Simulation summary

Formula	System	Functional	Remark	Ground-state Bader charge of F [e]	Bader charge on core-ionised F, counting the hole's positive charge [e]	Screening electrons gained by the adsorbate with the core hole (Bader count, which overstates charge transfer)	Peak-to-peak variation of the initial-state fluorine 1s shift among like atoms [eV]
amorphous InGaZnO<sub>4</sub> with a surface OH density of 6.9 nm⁻²	F atom (in C5HF6O2; bonded to C; one of 6 alike) of reacted hexafluoroacetylacetone (enol) (split into C5HF6O2 (on Ga) and H (on O)), θ = 0.86 nm⁻²	r2SCAN on r2SCAN+rVV10 geometries	one small patch, and a learned potential made the glass; the surface is metastable, as it has a lower form; other products may be lower	-0.67	0.07	0.10	0.47